Calculated properties

Ba₂CaLa (P4mm, no. 99) was studied in r2SCAN meta-GGA, where its nearest neighbours (Ca–La) equals 3.73 Å, its nearest neighbours (Ba–La) equals 4.07 Å and its nearest neighbours (Ba–Ca) equals 4.10 Å.

Within r²SCAN+rVV10, La₄SnBi₂Te (I-4m2, no. 119) is found to have a nearest neighbours (La–Sn) of 3.25 Å, a nearest neighbours (La–Bi) of 3.27 Å and a nearest neighbours (La–Te) of 3.29 Å.

LaScZn4 (P6/mmm) was studied in r2SCAN meta-GGA, where its nearest neighbours (Zn–Zn) equals 2.53 Å, its nearest neighbours (Sc–Zn) equals 2.91 Å and its nearest neighbours (La–Zn) equals 3.36 Å.

Within r2SCAN meta-GGA, ScPt₂Sn (Fm-3m, no. 225) is found to have a nearest neighbours (Pt–Sn) of 2.84 Å and a nearest neighbours (Sc–Pt) of 2.84 Å.

ZrH₂Te (R3m, no. 160) was studied in r2SCAN meta-GGA, where its nearest neighbours (Zr–H) equals 2.10 Å, its nearest neighbours (H–H) equals 2.14 Å and its nearest neighbours (H–Te) equals 2.72 Å.

Within r²SCAN+U, Yb₂CuPo₂O₆(SO₄)₂ (P-1, no. 2) is found to have a nearest neighbours (S–O) of 1.47 Å, a nearest neighbours (Cu–O) of 1.95 Å, a nearest neighbours (Po–O) of 1.99 Å and a nearest neighbours (Yb–O) of 2.19 Å.

MgMnSn (P4/nmm, no. 129) was studied in r2SCAN meta-GGA, where its nearest neighbours (Mn–Sn) equals 2.77 Å and its nearest neighbours (Mg–Sn) equals 2.92 Å.

Within r2SCAN meta-GGA, La₂ScIr₄Si₃ (P-4m2, no. 115) is found to have a nearest neighbours (Ir–Si) of 2.43 Å, a nearest neighbours (Sc–Ir) of 2.62 Å and a nearest neighbours (La–Ir) of 3.16 Å.

Pd₅Se (Cmmm, no. 65) was studied in r2SCAN meta-GGA, where its nearest neighbours (Pd–Se) equals 2.67 Å and its nearest neighbours (Pd–Pd) equals 2.68 Å.

Within r2SCAN meta-GGA, Ba(OH)Br (P6₃mc, no. 186) is found to have a nearest neighbours (O–H) of 0.97 Å, a nearest neighbours (Ba–O) of 2.67 Å and a nearest neighbours (H–Br) of 3.10 Å.

Within r2SCAN meta-GGA, Ti₄MnRh₃ (P4/mmm, no. 123) is found to have a nearest neighbours (Ti–Mn) of 2.55 Å and a nearest neighbours (Ti–Rh) of 2.67 Å.

C₂H₇BF₄N₄O (P2₁/c, no. 14) was studied in r²SCAN+rVV10, where its nearest neighbours (H–N) equals 1.01 Å, its nearest neighbours (C–O) equals 1.24 Å, its nearest neighbours (C–N) equals 1.32 Å and its nearest neighbours (B–F) equals 1.38 Å.

GdHS (P6₃/mmc, no. 194) was studied in r2SCAN meta-GGA, where its nearest neighbours (Gd–H) equals 2.20 Å and its nearest neighbours (Gd–S) equals 2.89 Å.

Within r2SCAN meta-GGA, Na₃Pa₃UN₈ (R-3m, no. 166) is found to have a nearest neighbours (U–N) of 2.19 Å, a nearest neighbours (Pa–N) of 2.30 Å and a nearest neighbours (Na–N) of 2.71 Å.

Within r²SCAN+U+rVV10, Cs₂MnSnCl₆ (Fm-3m, no. 225) is found to have a nearest neighbours (Mn–Cl) of 2.52 Å, a nearest neighbours (Sn–Cl) of 2.78 Å and a nearest neighbours (Cs–Cl) of 3.75 Å.

LaNi₄Zn₂ (I4/mmm, no. 139) was studied in r2SCAN meta-GGA, where its nearest neighbours (Ni–Ni) equals 2.40 Å, its nearest neighbours (Zn–Zn) equals 2.54 Å and its nearest neighbours (La–Ni) equals 2.72 Å.

Within r2SCAN meta-GGA, Ca₃Cu₂Sn₄ (C2/m, no. 12) is found to have a nearest neighbours (Cu–Sn) of 2.64 Å, a nearest neighbours (Ca–Cu) of 3.00 Å and a nearest neighbours (Ca–Sn) of 3.25 Å.

LiMgMoCl₆ (P-31c, no. 163) was studied in r²SCAN+U, where its nearest neighbours (Mo–Cl) equals 2.48 Å, its nearest neighbours (Mg–Cl) equals 2.50 Å and its nearest neighbours (Li–Cl) equals 2.65 Å.

Y4SnSb2Se (P2/m) was studied in r²SCAN+rVV10, where its nearest neighbours (Y–Se) equals 3.01 Å, its nearest neighbours (Y–Sn) equals 3.02 Å and its nearest neighbours (Y–Sb) equals 3.06 Å.

Cs₂Cu₃HgF₁₂ (C2/m, no. 12) was studied in r2SCAN meta-GGA, where its nearest neighbours (Cu–F) equals 1.87 Å, its nearest neighbours (Hg–F) equals 2.30 Å and its nearest neighbours (Cs–F) equals 2.99 Å.

Within r²SCAN+U, YScCr₂O₆ (R3, no. 146) is found to have a nearest neighbours (Cr–O) of 1.97 Å, a nearest neighbours (Sc–O) of 2.09 Å and a nearest neighbours (Y–O) of 2.19 Å.

C₅H₄Br₂S₄ (P2₁/c, no. 14) was studied in r²SCAN+rVV10, where its nearest neighbours (C–H) equals 1.09 Å, its nearest neighbours (C–C) equals 1.36 Å, its nearest neighbours (C–S) equals 1.65 Å and its nearest neighbours (C–Br) equals 1.88 Å.

Ni₅Cu₃Zn₃ (P1, no. 1) was studied in r2SCAN meta-GGA, where its nearest neighbours (Cu–Zn) equals 2.47 Å, its nearest neighbours (Ni–Ni) equals 2.47 Å, its nearest neighbours (Ni–Zn) equals 2.47 Å and its nearest neighbours (Ni–Cu) equals 2.49 Å.

Within r²SCAN+rVV10, C₁₆H₄₀Br₆Mg₄O₅ (I-4, no. 82) is found to have a nearest neighbours (H–C) of 1.09 Å, a nearest neighbours (C–O) of 1.45 Å, a nearest neighbours (Mg–O) of 1.96 Å and a nearest neighbours (Mg–Br) of 2.59 Å.